Simulation summary

Within BLYP, Zr2Ta2C3 in C2/m (remark: doubtful: it includes the strain energy of another functional's geometry) is found to have a formation enthalpy of -0.8 eV per atom.